Simulation summary

Formula & Symmetry & Functional & Result \\
\hline
Hf4S & P2/c & r2SCAN & calculated Eg (with SOC) 0.00 eV \\
LaIrGe2 & Cmcm & r2SCAN & CIELAB lightness 73; a* (CIELAB colour) 3; CIE b* 4; C* (CIELAB color) 5 \\
CH3KO4S & P21/c & r2SCAN+rVV10 & electric field gradient Vzz at K 1.49 ×10²¹ V/m²; K-site field-gradient asymmetry parameter 0.69; K NQCC (absolute value) 2.17 MHz; highest NQR transition frequency for K 1.17 MHz; electric field gradient Vzz at C 5.07 ×10²¹ V/m²; C-site field-gradient asymmetry parameter 0.07 \\
ZnInON & Pca21 & r2SCAN & effective mass of electrons 0.09 mₑ \\
Ca2FePt3Ge4 & P-4m2 & r2SCAN & density of states at the Fermi level 0.40 per eV per atom \\
CdSb2S4 & C2/m & r2SCAN+rVV10 & mean atoms-in-molecules (AIM) basin volume for Cd 16.4 Å3; mean atoms-in-molecules (AIM) basin volume for Sb 23.8 Å3; mean atoms-in-molecules (AIM) basin volume for S 28.3 Å3 \\
MoPdPt4 & C2/m & r2SCAN & real dielectric function ε1(633 nm) -7.4; imaginary part of the dielectric function at 633 nm 43 \\
BaIn4I6 & Cm & r2SCAN+rVV10 & electric field gradient Vzz at Ba -1.42 ×10²¹ V/m²; Ba-site field-gradient asymmetry parameter 0.76; Ba NQCC (absolute value) 8.12 MHz; highest NQR transition frequency for Ba 4.43 MHz \\
Cu5Ga3 & Cmcm & r2SCAN & PDOS(EF) of copper 3d orbitals per eV per atom of Cu 0.064; PDOS(EF) of gallium 4s orbitals per eV per atom of Ga 0.073; PDOS(EF) of gallium 4p orbitals per eV per atom of Ga 0.24 \\
Ba3Ga4Ge4 & C2/m & r2SCAN & Ba 5p electron count per atom (filled states) 5.9; band center ε_5p − EF of occupied Ba states -13.87 eV; Ga 4s electron count per atom (filled states) 1.3; band center ε_4s − EF of occupied Ga states -6.23 eV; Ga 4p electron count per atom (filled states) 2.2; band center ε_4p − EF of occupied Ga states -3.39 eV \\
SrMnAsF & P4/nmm & r2SCAN & cell volume per atom 19.4 Å3/atom \\
NaPbBr2Cl & Cmcm & r2SCAN+rVV10 shifted to the HSE06 gap & refractive index na at 589 nm 2.15; nb(589 nm) 2.07; nc(589 nm) 2.20 \\
LiBaPuO5 & C2/c & r2SCAN & effective mass of electrons 5.20 mₑ \\
Mo4BeB3 & Pmm2 & r2SCAN & density of states at the Fermi level 0.40 per eV per atom \\
SrNpBr6 & R-3 & r2SCAN+rVV10 & electron eff. mass (ab plane) 18 mₑ; electron mass parallel to the c-axis 10 mₑ \\
HfZr3Pt2 & P4mm & r2SCAN & 400–700 nm absorption cross section per volume of a sphere in water in the small-particle limit 14 μm²/μm³; 700–1350 nm absorption cross section per volume of a sphere in water in the small-particle limit 4.3 μm²/μm³ \\
Ca2RhPd & P4/mmm & r2SCAN & mean atoms-in-molecules (AIM) basin volume for Ca 13.0 Å3; mean atoms-in-molecules (AIM) basin volume for Rh 27.8 Å3; mean atoms-in-molecules (AIM) basin volume for Pd 27.9 Å3 \\
NaYSiS4 & P21 & HSE06 & calculated energy band gap 3.76 eV \\
Cs3MoF8 & I-42m & r2SCAN+U shifted to the HSE06 gap & refractive index at 589 nm (E ⊥ c) 1.62; nc(589 nm) 1.64 \\
Ba3Au9Sn2 & Immm & r2SCAN & unscreened intraband plasma energy 3.66 eV; lowest unscreened intraband plasma energy over electric-field directions 3.25 eV; lowest bulk plasmon energy 10.08 eV; negative of the ratio of the real to the imaginary part of the permittivity at 633 nm 0.47; solar absorptance αs (opaque) 37 %; daylight transmission at 10 nm thickness 31 % \\
LaGd2Mg3Pd2Au & Amm2 & r2SCAN & density of states at the Fermi energy including spin-orbit interaction 0.68 per eV per atom \\
Ca4InGa2 & R-3m & r2SCAN & heat of formation -0.42 eV per atom \\
LaMn2P2 & I4/mmm & r2SCAN & band center ε_3p − EF of occupied P states -3.94 eV \\
Ca2Rh2Zn3Ga & Cm & r2SCAN & unscreened intraband plasma energy 3.70 eV; lowest unscreened intraband plasma energy over electric-field directions 2.77 eV; lowest bulk plasmon energy 12.53 eV; negative of the ratio of the real to the imaginary part of the permittivity at 633 nm 0.42; solar absorptance αs (opaque) 37 %; daylight transmission at 10 nm thickness 28 % \\